DFT results

Compound & Symmetry & Case & Method & Remark & Result \\
\hline
aqueous equilibrium [Zr(OH)2(H2O)6]²⁺ + Cl⁻ + H⁺ ⇌ [ZrCl(OH)(H2O)6]²⁺ + H2O & - & - & DLPNO-CCSD(T)/CBS//B3LYP-D4 plus ωB97M-V/SMD solvation with no outer waters and a literature proton hydration energy & not checked against measurements, and ωB97M-V/SMD's mean absolute error on binding constants is 8.1 log units & base-10 logarithm of the equilibrium constant at 25 °C 7.8 \\
aqueous reaction HCl + [Si(OH)3(OAl(OH)3)]⁻ → Si(OH)4 + [AlCl(OH)3]⁻ & - & purely implicit solvation in pure water, undissociated molecules at 1 M & DLPNO-CCSD(T)/CBS//B3LYP-D4 plus ωB97M-V/SMD solvation & checked against only a few measurements & free energy of reaction ΔG$_r$ (T = 25 °C) -27.1 kJ mol⁻¹ \\
an O vacancy in amorphous InGaZnO4 of low density (4.75 g/cm³) & - & mean over samples & DD-PBE0 & a learned potential made the glass; not checked against measurements & E$_c$ − E(+2/0), lowest-energy site for each charge state 0.78 eV \\
non-crystalline In-Ga oxide of metal composition In:Ga = 1:5 & - & O atom (bonded to 1 In and 2 Ga; 3.10 Å from the defect) at interstitial H (charge -1; as a hydroxyl; nearest metals Ga at 2.3 Å, Ga at 2.4 Å, In at 2.6 Å, Ga at 2.8 Å and Ga at 3.0 Å) & HSE06 on r²SCAN geometries & such values missed their lab check; a learned potential made the glass; metals trap two of the electrons, and in HSE06 such forms are almost never as stable as charge +1 & ¹⁷O C_Q 4.85 MHz \\
alpha-quartz SiO2 & P3221 & S on O's site next to a vacancy of O, net spin 0 μB at charge 0 and 1 μB at charge -1 & DD-r²SCAN + one-dimensional multiphonon theory with HSE06 coupling & the same atoms are lower as another defect; the carrier changes its orbital on the way; from an extrapolated curve; other routes probably dominate; such values missed their lab check badly, and real capture can be far faster & direct non-radiative multiphonon capture cross-section for electrons at room temperature, defect initially in charge state 0 4.7e-17 cm² \\
bare Ru(0001) & - & reaction SiMe2Cl2 → SiC2H6* + Cl* + Cl* (in which further bonds part too; SiMe2Cl2 = dichlorodimethylsilane), 1.01 nm² cell & rev-vdW-DF2//r²SCAN+rVV10 & not checked against measurements; other bonds change too & reaction energy to the adsorbed products relative to the separated reactants (annealed surface) -2.94 eV \\
gas-phase dissociative attachment (e + GaF$_3$(C$_2$H$_4$) → C$_2$H$_4$ + GaF$_3$⁻) & - & - & PBE0-D3(BJ)//ωB97X-D3(BJ) & not checked against measurements & thermochemical threshold at 0 K -1.16 eV \\
Mn adatom on free-standing graphene with a divacancy having 4 edge C atoms substituted by N & - & adatom at its adsorption site, supercell with 70 sheet atoms & r²SCAN+rVV10 & - & Φ (atom side) 4.08 eV \\
amorphous Ta2O5 with 4.7 OH per nm² & - & reaction O-H* + MoO2Cl2 → O-MoOCl2(OH)* at a full inhibitor layer of aniline (bound by aniline + OH* → C6H6N* + H2O; 3.9 per nm²), less one molecule per cell,, 1.27 nm² cell & rev-vdW-DF2//r²SCAN+rVV10 & not checked against measurements; one patch of a glass that a learned potential made; the slab has a lower form & reaction energy from the separated reactants to the adsorbed products -0.59 eV \\
gaseous Al(NHMe)3 & - & - & PBE0-D3(BJ) & - & Al-N internuclear separation (center-ligand) 1.773 Å; IAO net atomic charge on the central aluminum atom 1.25 e; Bader partial charge on the Al centre 2.44 e \\
tetragonal SnNi$_2$Sc$_2$ & P4/mbm, #127 & r2SCAN-optimized geometry & r²SCAN + spin-orbit coupling & - & ⟨v$_F$⟩ 4.70 ×10⁵ m/s \\
orthorhombic Ir$_3$La$_2$Ge$_5$ & Ibam, #72 & r²SCAN geometry, c < a < b setting & LAK + Boltzmann transport with a constant mean free path & the same calculation in r2SCAN missed its lab check & low-field ordinary Hall constant at 295 K for a field applied along the a direction (positive if hole-like) 3.08 ×10⁻¹⁰ m³/C; low-field ordinary Hall constant at 295 K for a field applied along the b direction (positive if hole-like) -6.57 ×10⁻¹⁰ m³/C; low-field ordinary Hall coefficient R$_H$ at 295 K for B ∥ c 11.1 ×10⁻¹⁰ m³/C; orientationally averaged weak-field ordinary Hall coefficient at 295 K 2.52 ×10⁻¹⁰ m³/C \\
W(110) with 5.3 Cl/nm² on the terrace & - & etch step *WCl3 + *Cl → WCl4(g) (the W is an adatom, and takes Cl from the terrace), simulation cell with a 1.13 nm² cross-section parallel to the surface & rev-vdW-DF2//r²SCAN+rVV10 & not checked against measurements; a structure isn't fully relaxed; the open-shell product is less sure & energy cost of releasing the gaseous product from its lowest adsorbed form found 5.03 eV \\
gas-phase reaction Rh(allyl)(chd) + H2 → RhH(chd) + propene & - & chd: 1,3-cyclohexadiene & transition-state theory on ωB97M(2)//PBE0-D3(BJ) & not checked against measurements; a lower saddle may have been missed; oxidative addition wasn't searched & lg(k′/s⁻¹) at 200 °C and 100 Pa coreactant partial pressure, pseudo-first-order -15.7; lg(k′/s⁻¹) at 300 °C and 100 Pa coreactant partial pressure, pseudo-first-order -12.2; lg(k′/s⁻¹) at 400 °C and 100 Pa coreactant partial pressure, pseudo-first-order -9.8 \\
clean c-TaN(100) with a distorted structure & - & O atom (bonded to C, and to Ta of the surface; O-C 1.20 Å, O-surface Ta 2.27 Å; one of 2 alike) of intact adsorbed Mo(CO)6, θ = 0.65 nm⁻² & r²SCAN ΔSCF on r²SCAN+rVV10 geometries & its lab check passed, but had no case like this; the thin slab distorts; the surface is metastable, as it has a lower form; the slab is probably too thin, so it may be 0.4 eV off & binding energy E$_b$ of the oxygen 1s level with respect to the Fermi energy after calibration to one experimental line 532.84 eV \\
gaseous CH2NMe2 & - & name: dimethylaminomethyl radical & ωB97M-V//ωB97X-D3(BJ) & the ion is at best metastable & adiabatic EA -0.33 eV \\